First-principles data

HSEsol predicts that Ag7BrCl48Cs16In8 [I4/mmm, no. 139] has a net spin moment of 0.00 Bohr magnetons per atom.

r²SCAN+U gives MnHfO3 (manganese hafnium oxide) [R-3, no. 148] a net spin moment of 0.00 Bohr magnetons per atom.